Crystal, System, Method, Remark, Result
a parallel bilayer of GaSe-type InS on ZrSe2 in AbC BccB stacking, "sites lettered from the bottom, anions in capitals, strained to a common lattice", rev-vdW-DF2, not checked against measurements; sensitive to the choice of valence shells, energy relative to AbC AbbA stacking 21.51 meV per unit cell; d_int (distance between the layers' facing atomic planes) 3.081 Å
bilayer of GaSe-type GaInSe2 (Se-Ga-In-Se from the bottom) on ZrSe2 with its upper layer shifted 5/6 of the cell's long diagonal from AbC CaaC stacking, "site letters ordered from the bottom, upper-case letters for anions, strained to a shared in-plane lattice, AbC AbbA configuration at 1/3", r²SCAN+rVV10, not checked against measurements, energy relative to AbC AbbA stacking 54.77 meV per unit cell; d_int (distance between the layers' facing atomic planes) 3.548 Å; electrostatic potential step Δφ across the slab (vacuum above minus below) -194.2 mV